| Formula | Case | Theory | Remark | Log10 of the equilibrium fractional coverage by the intact molecule, ignoring reactions (250 °C) |
|---|---|---|---|---|
| clean Co(0001) surface | bis(ethylcyclopentadienyl)ruthenium adsorbed on a full inhibitor layer of butanal (bound by butanal → C4H7O* + ½ H2; 6.1 per nm²), less one molecule per cell,, 1.47 nm² cell, gas at 10 Pa | transition-state theory on rev-vdW-DF2//r2SCAN+rVV10 | not checked against measurements; the reference layer relaxed to a lower form; with estimated vibrations | -10.7 |
| amorphous HfO2 with 6.7 OH per 100 Å² of surface | HfI4 adsorbed on a full inhibitor layer of (dimethylamino)trimethylsilane (bound by SiMe3(NMe2) + H* → SiC3H9* + C2H7N; 2.5 per nm²), 1.19 nm² cell, gas at 10 Pa | transition-state theory on HSE06-D3(BJ)//r2SCAN+rVV10 | not checked against measurements; one patch of a glass that a learned potential made; with estimated vibrations | -0.1 |